{"compound": "reaction Ru(cyclo[C(CH(CH3)2)CHCHC(CH2)CHCH])* → Ru* + cyclo[C(CH(CH3)2)CHCHC(CH2)CHCH]* on Ru(0001)", "method": "r²SCAN+rVV10//rev-vdW-DF2", "remark": "the same calculation in rev-vdW-DF2 missed its lab check", "activation barrier relative to the adsorbed reactant [eV]": 0.38}
{"compound": "Mo–OH bond cleavage in adsorbed Mo(OH), giving Mo* + OH*, on Mo(321)", "method": "optB88-vdW//rev-vdW-DF2", "remark": "the same calculation in rev-vdW-DF2 missed its lab check", "activation barrier relative to the adsorbed reactant [eV]": 0.48}
{"compound": "the reaction Al(CH3)2ClI* → Al(CH3)2I* + Cl* on Al-terminated θ-CuAl2(001)", "method": "RPBE//rev-vdW-DF2", "remark": "a lower path, on which other bonds change too, may exist", "activation barrier relative to the adsorbed reactant [eV]": 0.74}
{"compound": "reaction Me-amd* → CH3NC(CH3)NCH2* + H* on Ir(111)", "system": "Me-amd: N,N'-dimethylacetamidinate", "method": "optB88-vdW//rev-vdW-DF2", "remark": "the same calculation in rev-vdW-DF2 missed its lab check", "activation barrier relative to the adsorbed reactant [eV]": 0.82}
{"compound": "dissociation of adsorbed RhH(PF3) into adsorbed Rh(PF3) and H on Rh(111)", "method": "RPBE//rev-vdW-DF2", "remark": "a ligand is bound by another atom than usual; the top lies below the separated reactants or products", "activation barrier relative to the adsorbed reactant [eV]": -0.02}
{"compound": "dissociation of adsorbed CH3CH(CH3)NC into adsorbed CH3CH(CH2)NC and H on Ni(111)", "method": "r²SCAN+rVV10//rev-vdW-DF2", "remark": "the same calculation in rev-vdW-DF2 missed its lab check", "activation barrier relative to the adsorbed reactant [eV]": 0.96}
{"compound": "dissociation of adsorbed SiBr3N(CH3)2 to adsorbed N(CH3)2 and SiBr3 on Si-terminated TiSi(210) (lattice constants b < c < a)", "method": "optB88-vdW//rev-vdW-DF2", "remark": "the same calculation in rev-vdW-DF2 missed its lab check", "activation barrier relative to the adsorbed reactant [eV]": 1.12, "TS energy vs. gas-phase reactant [eV]": -0.03}
{"compound": "dissociation of adsorbed CH3C(CH2)NH2 into adsorbed CH3C(CH)NH2 and H on the Al/Ni-terminated NiAl(110) surface", "method": "RPBE//rev-vdW-DF2", "activation barrier relative to the adsorbed reactant [eV]": 1.16, "TS energy vs. gas-phase reactant [eV]": 1.01}
{"compound": "dissociation of adsorbed AlClF2 into adsorbed AlF2 and Cl on the Al/Ir-terminated IrAl(110) surface", "method": "optB88-vdW//rev-vdW-DF2", "remark": "the same calculation in rev-vdW-DF2 missed its lab check; an earlier saddle may be higher", "activation barrier relative to the adsorbed reactant [eV]": 0.49, "TS energy vs. gas-phase reactant [eV]": -1.82}
{"compound": "hydrogen loss from adsorbed CH2NH (CH2NH* → CHNH* + H*) on the Si/Ti-terminated C54-TiSi2(131) slab with bulk axes a < b < c", "method": "RPBE//rev-vdW-DF2", "activation barrier relative to the adsorbed reactant [eV]": 0.73, "TS energy vs. gas-phase reactant [eV]": -0.75}
{"compound": "dissociation of adsorbed Al(CH3)3F into adsorbed Al(CH3)3 and F on W(110)", "method": "r²SCAN+rVV10//rev-vdW-DF2", "remark": "the same calculation in rev-vdW-DF2 missed its lab check; a pose with a barely broken bond is lower; only an estimate, as no saddle converged; the top lies below the separated reactants or products", "activation barrier relative to the adsorbed reactant [eV]": -0.02}
{"compound": "surface reaction Ti(NH2)Cl_ads → TiCl_ads + NH2_ads at the N/Ti-terminated (100) surface of TiN", "method": "rev-vdW-DF2", "remark": "this method missed its lab check", "activation barrier relative to the adsorbed reactant [eV]": 2.07}
{"compound": "O transfer from adsorbed HCHO to the Ni/Si-terminated NiSi(010) surface (unit cell with b < a < c) to give CH2* and O*", "method": "rev-vdW-DF2", "remark": "this method missed its lab check", "activation barrier relative to the adsorbed reactant [eV]": 1.33, "TS energy vs. gas-phase reactant [eV]": -1.04}
{"compound": "MoO(NH)* dissociation to MoON* and H* on the Mo/N termination of β-Mo2N(001)", "method": "r²SCAN+rVV10//rev-vdW-DF2", "remark": "the same calculation in rev-vdW-DF2 missed its lab check", "activation barrier relative to the adsorbed reactant [eV]": 1.69}
{"compound": "the reaction Si(CH3)(CHCH2)* → SiCH3* + CH2CH* on Cu(111)", "method": "rev-vdW-DF2", "remark": "this method missed its lab check; the saddle has no imaginary mode on a rigid slab", "activation barrier relative to the adsorbed reactant [eV]": 0.65}
{"compound": "the reaction Hf(NH)Cl3* → HfNCl3* + H* on Hf/N-terminated HfN(100)", "method": "RPBE//rev-vdW-DF2", "remark": "the program warned about an electronic state", "activation barrier relative to the adsorbed reactant [eV]": 1.86}
{"compound": "the reaction SiClF3* → SiF3* + Cl* on Si-terminated Mo3Si(110)", "method": "rev-vdW-DF2", "remark": "this method missed its lab check", "activation barrier relative to the adsorbed reactant [eV]": 0.33, "TS energy vs. gas-phase reactant [eV]": 0.06}
{"compound": "CH3CH(CH3)CH3* → CH3CH(CH2)CH3* + H* on the Al-terminated RuAl(100) surface", "method": "optB88-vdW//rev-vdW-DF2", "remark": "the same calculation in rev-vdW-DF2 missed its lab check", "activation barrier relative to the adsorbed reactant [eV]": 1.54, "TS energy vs. gas-phase reactant [eV]": 1.09}
{"compound": "Mo(CO)3* → Mo(CO)2* + CO* on Si-terminated tetragonal MoSi2(112)", "method": "optB88-vdW//rev-vdW-DF2", "remark": "the same calculation in rev-vdW-DF2 missed its lab check", "activation barrier relative to the adsorbed reactant [eV]": 0.75}
{"compound": "SiHI* → SiH* + I* on the Si-terminated NbSi2(10-12) surface", "method": "rev-vdW-DF2", "remark": "this method missed its lab check; the saddle is mainly another motion than the bond's breaking", "activation barrier relative to the adsorbed reactant [eV]": 0.51}
{"compound": "dissociation of adsorbed N2O into adsorbed N2 and O on Co(0001)", "method": "rev-vdW-DF2", "remark": "this method missed its lab check", "activation barrier relative to the adsorbed reactant [eV]": 0.04, "TS energy vs. gas-phase reactant [eV]": -0.78}
{"compound": "H elimination from adsorbed cyclo[CCHCHCHCH] to adsorbed cyclo[CCCHCHCH] plus adsorbed H on the Si-terminated TaSi2(10-12) surface", "method": "rev-vdW-DF2", "remark": "this method missed its lab check", "activation barrier relative to the adsorbed reactant [eV]": 0.92}